Relaxed structures from a DFT study of interstitial Co at the 90° Shockley partial in Si (Fd-3m)

They can include metastable forms and reference structures, such as a clean host or a free molecule. Learned potentials proposed many of the starting structures, and made any amorphous part.

The defect in the dipole's cell (CoSi576, charge +1, net moment 2 μB), relaxed in r2SCAN:
577
Lattice="18.8433 -18.9121 -0.0004 21.0148 18.9121 -0.0003 0 0 15.3992" pbc="T T T"
Si 16.458 -12.992 0.05
Si 23.083 -12.998 0.044
Si 18.673 -12.206 0.041
Si 25.256 -12.165 0.036
Si 11.931 -9.85 0.033
Si 14.17 -9.051 0
Si 9.707 -5.791 0.046
Si 30.719 5.797 0.046
Si 26.255 9.056 0
Si 28.495 9.854 0.03
Si 15.163 12.177 0.027
Si 21.755 12.207 0.041
Si 17.34 12.999 0.043
Si 23.97 12.995 0.05
Si 21.01 -16.157 0.105
Si 16.561 -15.351 0.096
Si 7.476 -6.658 0.051
Si 9.697 -3.375 0.068
Si 31.77 -2.884 0.125
Si 5.069 -2.752 0.11
Si 35.365 2.755 0.114
Si 8.649 2.892 0.128
Si 30.729 3.383 0.069
Si 4.343 3.563 0.103
Si 32.951 6.663 0.052
Si 17.242 15.35 0.102
Si 23.873 15.354 0.096
Si 19.419 16.158 0.104
Si 37.942 -0.398 0.192
Si 2.488 0.399 0.199
Si 4.744 -0.396 0.264
Si 35.681 0.398 0.257
Si 31.328 -0.605 0.52
Si 9.093 0.614 0.532
Si 11.363 0.624 1.421
Si 29.069 -0.626 1.453
Si 15.746 -0.399 1.686
Si 18.009 0.393 1.748
Si 24.663 0.403 1.699
Si 26.368 -5.932 1.842
Si 26.429 -3.595 1.805
Si 13.15 -3.476 1.822
Si 19.897 -3.545 1.824
Si 28.644 -2.908 1.796
Si 15.451 -2.744 1.815
Si 22.132 -2.74 1.815
Si 22.406 -0.391 1.755
Si 18.287 2.742 1.809
Si 24.971 2.748 1.817
Si 11.778 2.906 1.781
Si 20.523 3.547 1.821
Si 27.27 3.486 1.83
Si 13.993 3.592 1.798
Si 14.054 5.931 1.839
Si 15.296 -9.84 1.929
Si 21.946 -9.85 1.916
Si 28.52 -9.805 1.863
Si 17.527 -9.058 1.917
Si 24.142 -9.044 1.905
Si 30.739 -6.798 1.864
Si 17.559 -6.695 1.874
Si 24.162 -6.7 1.864
Si 13.086 -5.857 1.878
Si 19.791 -5.904 1.865
Si 20.63 5.906 1.862
Si 27.337 5.865 1.881
Si 16.258 6.704 1.86
Si 22.862 6.698 1.872
Si 9.687 6.791 1.858
Si 16.279 9.05 1.901
Si 22.898 9.061 1.915
Si 11.904 9.799 1.865
Si 25.129 9.845 1.929
Si 18.476 9.851 1.915
Si 17.699 -16.146 2.028
Si 19.896 -15.353 2.021
Si 13.095 -13.017 1.982
Si 19.788 -12.998 1.971
Si 15.321 -12.21 1.968
Si 21.985 -12.203 1.963
Si 10.815 -9.026 1.958
Si 10.829 -6.622 1.96
Si 32.914 -5.982 1.963
Si 6.319 -5.889 1.981
Si 32.856 -3.651 2.035
Si 6.247 -3.517 2.021
Si 34.986 -2.762 2.036
Si 8.468 -2.653 2.029
Si 31.964 2.659 2.024
Si 5.441 2.763 2.038
Si 34.184 3.524 2.021
Si 7.569 3.655 2.04
Si 7.508 5.986 1.967
Si 29.595 6.632 1.956
Si 29.61 9.036 1.957
Si 18.441 12.205 1.961
Si 25.107 12.216 1.968
Si 20.638 12.999 1.97
Si 20.535 15.355 2.02
Si 22.732 16.147 2.027
Si 1.412 -0.405 2.113
Si 39.018 0.406 2.109
Si 34.62 -0.415 2.208
Si 5.81 0.417 2.212
Si 8.09 -0.316 2.392
Si 32.341 0.322 2.377
Si 12.376 -0.308 3.416
Si 28.046 0.313 3.432
Si 25.752 -0.402 3.59
Si 14.671 0.402 3.586
Si 29.65 -3.756 3.743
Si 16.551 -3.542 3.747
Si 23.2 -3.535 3.742
Si 18.812 -2.754 3.745
Si 25.422 -2.744 3.719
Si 12.027 -2.65 3.739
Si 19.08 -0.402 3.682
Si 21.334 0.406 3.684
Si 14.999 2.746 3.715
Si 28.399 2.655 3.741
Si 21.607 2.757 3.744
Si 17.221 3.539 3.738
Si 23.867 3.548 3.746
Si 10.775 3.752 3.733
Si 18.639 -9.845 3.847
Si 25.225 -9.831 3.835
Si 20.854 -9.053 3.836
Si 27.422 -9.057 3.79
Si 14.171 -9.05 3.849
Si 14.199 -6.669 3.807
Si 20.883 -6.694 3.794
Si 27.424 -6.737 3.771
Si 29.643 -6.06 3.775
Si 16.453 -5.905 3.793
Si 23.098 -5.892 3.783
Si 17.323 5.896 3.78
Si 23.968 5.91 3.793
Si 10.781 6.057 3.771
Si 12.999 6.734 3.77
Si 19.538 6.696 3.792
Si 26.221 6.678 3.807
Si 13.002 9.054 3.792
Si 19.571 9.054 3.834
Si 26.254 9.058 3.85
Si 15.197 9.833 3.833
Si 21.785 9.848 3.845
Si 16.56 -15.35 3.943
Si 16.459 -12.991 3.898
Si 23.084 -12.997 3.894
Si 18.674 -12.205 3.89
Si 25.256 -12.165 3.885
Si 11.931 -9.849 3.882
Si 7.475 -6.655 3.901
Si 9.707 -5.79 3.897
Si 9.698 -3.374 3.918
Si 30.726 3.387 3.904
Si 30.719 5.802 3.89
Si 32.951 6.665 3.899
Si 28.492 9.86 3.879
Si 15.168 12.167 3.882
Si 21.754 12.207 3.889
Si 17.342 12.996 3.893
Si 23.97 12.994 3.899
Si 17.244 15.348 3.948
Si 23.872 15.354 3.944
Si 21.01 -16.157 3.954
Si 31.775 -2.888 3.973
Si 5.069 -2.753 3.959
Si 37.952 -0.398 4.041
Si 2.484 0.399 4.043
Si 35.364 2.757 3.956
Si 8.649 2.891 3.977
Si 4.343 3.563 3.953
Si 19.42 16.157 3.953
Si 4.742 -0.397 4.111
Si 35.698 0.402 4.102
Si 31.33 -0.609 4.363
Si 9.093 0.614 4.383
Si 29.066 -0.623 5.279
Si 11.363 0.624 5.272
Si 15.744 -0.399 5.537
Si 24.678 0.403 5.537
Si 26.43 -3.593 5.649
Si 28.644 -2.904 5.638
Si 22.415 -0.39 5.6
Si 18.005 0.394 5.599
Si 11.779 2.905 5.632
Si 13.993 3.592 5.649
Si 28.52 -9.804 5.712
Si 30.737 -6.793 5.71
Si 17.56 -6.694 5.723
Si 24.163 -6.699 5.713
Si 13.086 -5.857 5.728
Si 19.793 -5.904 5.714
Si 26.369 -5.931 5.69
Si 13.149 -3.477 5.672
Si 19.899 -3.544 5.673
Si 15.449 -2.745 5.666
Si 22.135 -2.739 5.662
Si 18.285 2.743 5.66
Si 24.969 2.748 5.664
Si 20.521 3.548 5.672
Si 27.267 3.486 5.666
Si 14.054 5.93 5.69
Si 20.629 5.907 5.713
Si 27.335 5.866 5.727
Si 16.259 6.702 5.712
Si 22.862 6.699 5.723
Si 9.687 6.792 5.707
Si 11.904 9.803 5.714
Si 13.096 -13.013 5.829
Si 19.788 -12.997 5.821
Si 15.323 -12.209 5.817
Si 21.986 -12.203 5.813
Si 15.297 -9.839 5.778
Si 21.947 -9.849 5.766
Si 17.528 -9.057 5.766
Si 10.815 -9.027 5.808
Si 24.143 -9.043 5.755
Si 10.828 -6.622 5.81
Si 32.915 -5.985 5.814
Si 6.318 -5.889 5.832
Si 7.509 5.986 5.816
Si 29.59 6.639 5.796
Si 16.28 9.047 5.754
Si 29.608 9.04 5.804
Si 22.897 9.062 5.766
Si 18.478 9.848 5.764
Si 25.129 9.844 5.78
Si 18.443 12.201 5.809
Si 25.107 12.215 5.819
Si 20.64 12.998 5.82
Si 17.699 -16.146 5.875
Si 19.896 -15.352 5.871
Si 32.857 -3.652 5.883
Si 6.246 -3.517 5.872
Si 34.988 -2.766 5.883
Si 8.467 -2.653 5.879
Si 31.964 2.674 5.857
Si 5.441 2.763 5.888
Si 34.187 3.529 5.866
Si 7.569 3.655 5.89
Si 20.537 15.353 5.868
Si 22.734 16.147 5.877
Si 1.419 -0.405 5.963
Si 34.631 -0.418 6.046
Si 39.027 0.408 5.956
Si 5.808 0.417 6.061
Si 8.088 -0.316 6.242
Si 32.362 0.342 6.194
Si 12.375 -0.309 7.267
Si 28.047 0.323 7.262
Si 25.753 -0.403 7.436
Si 14.669 0.402 7.438
Si 19.082 -0.402 7.529
Si 21.337 0.406 7.529
Si 27.423 -9.057 7.639
Si 20.883 -6.695 7.643
Si 27.423 -6.737 7.619
Si 29.642 -6.059 7.624
Si 16.453 -5.906 7.643
Si 23.098 -5.892 7.632
Si 29.647 -3.753 7.587
Si 16.551 -3.543 7.597
Si 23.199 -3.535 7.59
Si 18.812 -2.754 7.593
Si 12.026 -2.65 7.589
Si 25.423 -2.745 7.564
Si 14.999 2.745 7.566
Si 28.393 2.663 7.583
Si 21.608 2.757 7.593
Si 17.22 3.538 7.589
Si 23.869 3.547 7.595
Si 10.776 3.753 7.582
Si 17.324 5.895 7.632
Si 23.968 5.909 7.642
Si 10.781 6.058 7.621
Si 12.999 6.736 7.62
Si 19.538 6.697 7.643
Si 13.002 9.056 7.641
Si 16.458 -12.992 7.747
Si 23.085 -12.997 7.744
Si 18.674 -12.205 7.74
Si 25.257 -12.164 7.735
Si 11.931 -9.85 7.732
Si 18.639 -9.846 7.696
Si 25.226 -9.83 7.684
Si 14.17 -9.051 7.699
Si 20.854 -9.053 7.686
Si 14.198 -6.67 7.657
Si 9.706 -5.791 7.747
Si 30.714 3.41 7.726
Si 30.713 5.819 7.731
Si 26.223 6.671 7.659
Si 32.951 6.662 7.747
Si 19.571 9.055 7.685
Si 26.255 9.053 7.701
Si 15.197 9.836 7.685
Si 21.786 9.848 7.696
Si 28.493 9.856 7.731
Si 15.167 12.171 7.735
Si 21.755 12.207 7.74
Si 17.345 12.991 7.741
Si 23.97 12.995 7.75
Si 21.01 -16.156 7.804
Si 16.563 -15.35 7.794
Si 7.475 -6.657 7.752
Si 9.697 -3.375 7.768
Si 31.773 -2.894 7.825
Si 5.069 -2.752 7.81
Si 35.367 2.753 7.801
Si 8.65 2.892 7.827
Si 4.343 3.563 7.802
Si 17.251 15.341 7.791
Si 23.873 15.354 7.795
Si 19.426 16.154 7.803
Si 37.968 -0.401 7.889
Si 2.486 0.399 7.896
Si 35.717 0.403 7.933
Si 4.742 -0.396 7.962
Si 31.365 -0.591 8.163
Si 9.092 0.614 8.232
Si 29.067 -0.656 9.094
Si 11.362 0.624 9.121
Si 15.745 -0.4 9.387
Si 22.41 -0.391 9.449
Si 18.007 0.393 9.448
Si 24.671 0.405 9.377
Si 26.37 -5.932 9.539
Si 26.426 -3.593 9.497
Si 13.149 -3.477 9.522
Si 19.897 -3.546 9.522
Si 28.648 -2.925 9.504
Si 15.45 -2.745 9.515
Si 22.133 -2.74 9.511
Si 18.286 2.742 9.511
Si 24.97 2.748 9.514
Si 11.778 2.906 9.481
Si 20.522 3.548 9.522
Si 27.273 3.473 9.521
Si 13.992 3.592 9.499
Si 14.054 5.931 9.539
Si 15.29 -9.848 9.628
Si 21.947 -9.849 9.615
Si 28.521 -9.802 9.562
Si 17.524 -9.063 9.616
Si 24.144 -9.043 9.604
Si 30.738 -6.789 9.561
Si 17.557 -6.699 9.573
Si 24.163 -6.699 9.562
Si 13.086 -5.858 9.578
Si 19.79 -5.906 9.563
Si 20.63 5.907 9.563
Si 27.337 5.857 9.581
Si 16.258 6.702 9.562
Si 22.863 6.698 9.573
Si 9.688 6.794 9.557
Si 16.28 9.047 9.604
Si 22.898 9.061 9.616
Si 11.905 9.805 9.564
Si 18.477 9.85 9.615
Si 25.13 9.844 9.63
Si 17.7 -16.146 9.727
Si 19.897 -15.352 9.721
Si 13.084 -13.033 9.68
Si 19.789 -12.997 9.671
Si 15.316 -12.222 9.667
Si 21.986 -12.203 9.662
Si 10.815 -9.029 9.658
Si 10.828 -6.623 9.66
Si 32.914 -5.974 9.666
Si 6.319 -5.889 9.683
Si 32.848 -3.635 9.745
Si 6.246 -3.517 9.722
Si 35.002 -2.796 9.736
Si 8.467 -2.653 9.729
Si 31.938 2.68 9.671
Si 5.441 2.764 9.738
Si 34.195 3.498 9.723
Si 7.57 3.656 9.739
Si 7.509 5.987 9.666
Si 29.591 6.63 9.651
Si 29.609 9.035 9.658
Si 18.443 12.203 9.662
Si 25.107 12.215 9.669
Si 20.641 12.998 9.671
Si 20.538 15.353 9.722
Si 22.735 16.148 9.728
Si 1.417 -0.404 9.815
Si 39.025 0.407 9.813
Si 34.748 -0.446 9.917
Si 5.809 0.417 9.911
Si 32.509 0.287 9.973
Si 8.088 -0.315 10.092
Co 30.357 0.836 10.321
Si 12.376 -0.309 11.116
Si 28.038 0.302 11.219
Si 25.732 -0.413 11.273
Si 14.67 0.402 11.287
Si 16.551 -3.544 11.446
Si 23.195 -3.538 11.439
Si 18.813 -2.755 11.443
Si 25.421 -2.756 11.418
Si 12.026 -2.65 11.438
Si 19.082 -0.403 11.38
Si 21.338 0.406 11.381
Si 28.393 2.646 11.448
Si 14.999 2.745 11.415
Si 21.609 2.756 11.443
Si 17.22 3.538 11.439
Si 23.871 3.546 11.447
Si 10.775 3.753 11.432
Si 18.638 -9.846 11.546
Si 25.226 -9.83 11.534
Si 14.168 -9.056 11.549
Si 20.853 -9.054 11.535
Si 27.423 -9.055 11.489
Si 14.197 -6.673 11.506
Si 20.882 -6.696 11.493
Si 27.423 -6.734 11.471
Si 29.643 -6.058 11.475
Si 16.452 -5.907 11.493
Si 23.097 -5.895 11.482
Si 29.651 -3.751 11.457
Si 17.324 5.895 11.481
Si 23.97 5.909 11.493
Si 10.781 6.058 11.47
Si 12.999 6.736 11.469
Si 19.538 6.697 11.492
Si 26.224 6.673 11.509
Si 13.002 9.056 11.49
Si 19.571 9.055 11.535
Si 26.256 9.054 11.55
Si 15.196 9.836 11.533
Si 21.786 9.848 11.546
Si 16.563 -15.35 11.643
Si 16.458 -12.992 11.599
Si 23.084 -12.997 11.594
Si 18.674 -12.206 11.589
Si 25.257 -12.164 11.585
Si 11.928 -9.856 11.581
Si 7.476 -6.657 11.602
Si 9.707 -5.791 11.597
Si 9.697 -3.375 11.617
Si 30.754 3.359 11.621
Si 30.712 5.794 11.585
Si 32.948 6.652 11.601
Si 28.494 9.856 11.582
Si 15.166 12.172 11.584
Si 21.755 12.207 11.591
Si 17.344 12.992 11.596
Si 23.97 12.995 11.599
Si 23.873 15.354 11.645
Si 21.01 -16.156 11.654
Si 5.069 -2.752 11.66
Si 31.759 -2.836 11.669
Si 2.485 0.399 11.747
Si 35.367 2.752 11.67
Si 8.649 2.892 11.677
Si 4.343 3.563 11.652
Si 17.252 15.342 11.661
Si 19.426 16.155 11.656
Si 4.742 -0.396 11.812
Si 37.97 -0.399 11.752
Si 35.72 0.405 11.843
Si 31.219 -0.568 12.084
Si 9.093 0.614 12.082
Si 11.363 0.624 12.971
Si 29.003 -0.66 13.084
Si 15.745 -0.4 13.236
Si 24.685 0.401 13.24
Si 22.417 -0.392 13.296
Si 18.007 0.393 13.298
Si 11.778 2.906 13.331
Si 13.992 3.592 13.348
Si 28.52 -9.802 13.412
Si 30.737 -6.792 13.411
Si 17.56 -6.695 13.423
Si 24.155 -6.707 13.414
Si 13.086 -5.858 13.427
Si 19.792 -5.904 13.413
Si 26.359 -5.944 13.393
Si 26.409 -3.61 13.358
Si 13.15 -3.477 13.371
Si 19.9 -3.545 13.372
Si 28.622 -2.943 13.362
Si 15.45 -2.745 13.365
Si 22.137 -2.74 13.363
Si 18.286 2.742 13.36
Si 24.98 2.746 13.362
Si 20.522 3.548 13.372
Si 27.281 3.486 13.394
Si 14.054 5.931 13.389
Si 20.63 5.907 13.413
Si 27.339 5.865 13.431
Si 16.258 6.703 13.411
Si 22.863 6.698 13.423
Si 9.687 6.793 13.407
Si 11.904 9.803 13.413
Si 13.095 -13.016 13.533
Si 19.787 -12.999 13.521
Si 15.322 -12.21 13.518
Si 21.984 -12.205 13.512
Si 21.944 -9.852 13.466
Si 15.296 -9.84 13.479
Si 17.528 -9.058 13.466
Si 10.816 -9.029 13.508
Si 24.139 -9.049 13.455
Si 10.829 -6.624 13.509
Si 32.907 -5.966 13.506
Si 6.319 -5.889 13.532
Si 7.509 5.987 13.516
Si 29.597 6.624 13.507
Si 16.28 9.048 13.453
Si 29.612 9.031 13.505
Si 22.898 9.061 13.466
Si 18.477 9.849 13.466
Si 25.129 9.844 13.479
Si 18.443 12.202 13.515
Si 25.108 12.215 13.518
Si 20.64 12.998 13.522
Si 17.699 -16.146 13.579
Si 19.895 -15.353 13.57
Si 32.846 -3.627 13.578
Si 6.247 -3.517 13.572
Si 34.985 -2.763 13.587
Si 8.468 -2.653 13.579
Si 31.975 2.663 13.589
Si 5.441 2.764 13.588
Si 34.192 3.527 13.578
Si 7.57 3.655 13.589
Si 20.538 15.354 13.573
Si 22.735 16.148 13.578
Si 1.42 -0.404 13.668
Si 39.029 0.408 13.671
Si 34.608 -0.421 13.757
Si 5.809 0.417 13.761
Si 8.089 -0.315 13.941
Si 32.323 0.326 13.915
Si 12.376 -0.309 14.965
Si 28.014 0.312 15.033
Si 14.67 0.402 15.136
Si 19.084 -0.403 15.228
Si 25.732 -0.406 15.155
Si 21.342 0.405 15.229
Si 27.421 -9.058 15.34
Si 20.882 -6.696 15.344
Si 27.422 -6.739 15.322
Si 29.643 -6.068 15.328
Si 16.453 -5.905 15.343
Si 23.095 -5.894 15.334
Si 29.65 -3.766 15.304
Si 16.552 -3.542 15.296
Si 23.195 -3.538 15.294
Si 18.814 -2.754 15.293
Si 12.027 -2.65 15.288
Si 25.415 -2.75 15.275
Si 14.999 2.745 15.264
Si 28.401 2.653 15.305
Si 21.611 2.756 15.291
Si 17.22 3.538 15.288
Si 23.874 3.545 15.295
Si 10.775 3.753 15.282
Si 17.323 5.895 15.33
Si 23.97 5.908 15.342
Si 10.78 6.058 15.32
Si 12.999 6.736 15.318
Si 19.538 6.696 15.342
Si 13.002 9.056 15.34
Si 18.638 -9.846 15.396
Si 25.224 -9.832 15.385
Si 20.853 -9.054 15.386
Si 14.199 -6.67 15.357
Si 26.223 6.675 15.36
Si 19.571 9.054 15.385
Si 15.195 9.84 15.379
Si 21.785 9.848 15.396
